- vitreous ZnSnO₃, reaction Zn-O + NH3 → Zn-NH2 + H-O of one molecule with one Zn-O bond, single representative site, bond length 2.1 Å, nearest neighbors 6 O for the attacked Zn and 3 Zn and 1 Sn for the leaving O, whose other bonds lie at 89°, 107° and 148° to the breaking bond: transition-state theory on r2SCAN+rVV10 (remark: not checked against measurements; a learned potential made the glass; other bonds change too; the search is unsure in glasses with a metal; the energy may include a settling of the glass; no tunnelling or back reaction) log10 per-bond rate (s⁻¹, equilibrated with 1 bar of gas, 400 °C) -8.3, log10 per-bond rate (s⁻¹, equilibrated with 1 bar of gas, 900 °C) -3.0
- amorphous Al3O3N, reaction Al-N + NH3 → Al-NH2 + H-N of one molecule with one Al-N bond, at one 1.92 Å bond picked as typical, with the attacked Al bonded to 2 O and 2 N, and the leaving N to 4 Al at angles of 100°, 101° and 113° to the bond: transition-state theory on r2SCAN+rVV10 (remark: not checked against measurements; a learned potential made the glass; other bonds change too; the search is unsure in glasses with a metal; rough, as the saddle's unstable mode wasn't resolved; includes a lasting rearrangement of the glass; no tunnelling or back reaction) log10 per-bond rate (s⁻¹, equilibrated with 1 bar of gas, 400 °C) -21.7, log10 per-bond rate (s⁻¹, equilibrated with 1 bar of gas, 900 °C) -10.5
- amorphous Hf2Si2O5N2, reaction Si-O + NH3 → Si-NH2 + H-O of one molecule with one Si-O bond, at one 1.59 Å bond picked as typical, with the attacked Si bonded to 4 O, and the leaving O to 1 Si and 1 Hf at an angle of 129° to the bond: transition-state theory on r2SCAN+rVV10 (remark: not checked against measurements; a learned potential made the glass; other bonds change too; the search is unsure in glasses with a metal; the highest of 2 saddles; a higher saddle may lie on the way; no tunnelling or back reaction) log10 per-bond rate (s⁻¹, equilibrated with 1 bar of gas, 400 °C) -18.7, log10 per-bond rate (s⁻¹, equilibrated with 1 bar of gas, 900 °C) -8.8
- vitreous TiSi₂O₆, reaction Si-O + H2O → Si-OH + H-O of one molecule with one Si-O bond, for cleavage of one 1.64 Å bond chosen for its low final-state energy, with attack on Si bound to 4 O and the leaving O bridging 1 Si and 1 Ti at 140°: transition-state theory on r2SCAN+rVV10 (remark: not checked against measurements; a learned potential made the glass; other bonds change too; may be several orders of magnitude too high; the search is unsure in glasses with a metal; no tunnelling or back reaction) log10 per-bond rate (s⁻¹, equilibrated with 1 bar of gas, 25 °C) -5.9
- amorphous InGaZnO4, reaction Ga-O + H2O → Ga-OH + H-O of one molecule with one Ga-O bond, at one 1.87 Å bond picked as typical, with the attacked Ga bonded to 5 O, and the leaving O to 1 Ga, 2 Zn and 1 In at angles of 103°, 106° and 131° to the bond: transition-state theory on r2SCAN+rVV10 (remark: not checked against measurements; a learned potential made the glass; other bonds change too; the search is unsure in glasses with a metal; rough, as the saddle's unstable mode wasn't resolved; the attacked bond doesn't fully break; no tunnelling or back reaction) log10 per-bond rate (s⁻¹, equilibrated with 1 bar of gas, 400 °C) -3.1, log10 per-bond rate (s⁻¹, equilibrated with 1 bar of gas, 900 °C) 0.0
- vitreous HfSiO₄, reaction Si-O + H2S → Si-SH + H-O of one molecule with one Si-O bond, at one 1.63 Å bond of the attacked SiO4 unit, selected for low transition-state energy, the leaving O bridging 1 Si and 1 Hf at an angle of 121°: transition-state theory on r2SCAN+rVV10 (remark: not checked against measurements; a learned potential made the glass; other bonds change too; may be several orders of magnitude too high; the search is unsure in glasses with a metal; the highest of 2 saddles; rough, as the saddle's unstable mode wasn't resolved; no tunnelling or back reaction) log10 per-bond rate (s⁻¹, equilibrated with 1 bar of gas, 25 °C) -14.8
- vitreous Y₂O₃, reaction Y-O + NH3 → Y-NH2 + H-O of one molecule with one Y-O bond, one 2.33 Å Y–O bond selected for low product energy, attacked Y with 7 O neighbours, leaving O with 4 Y neighbours at 103°, 132° and 139° to the bond: transition-state theory on r2SCAN+rVV10 (remark: not checked against measurements; a learned potential made the glass; other bonds change too; the search is unsure in glasses with a metal; includes a lasting rearrangement of the glass; no tunnelling or back reaction) log10 per-bond rate (s⁻¹, equilibrated with 1 bar of gas, 400 °C) 1.3, log10 per-bond rate (s⁻¹, equilibrated with 1 bar of gas, 900 °C) 2.8
- hydrogenated amorphous silicon, with 10% H (modelled as H12Si108), reaction Si-H + HBr → Si-Br + H2 of one molecule with one Si-H bond, at one 1.5 Å bond picked as typical, with the attacked Si bonded to H at 1.50, Si at 2.33, Si at 2.35 and Si at 2.48 Å, and the leaving H to 1 Si: transition-state theory on r2SCAN+rVV10 (remark: not checked against measurements; a learned potential made the glass; some cells of the glass have a lower form; may be several orders of magnitude too high; no tunnelling or back reaction) log10 per-bond rate (s⁻¹, equilibrated with 1 bar of gas, 25 °C) -15.4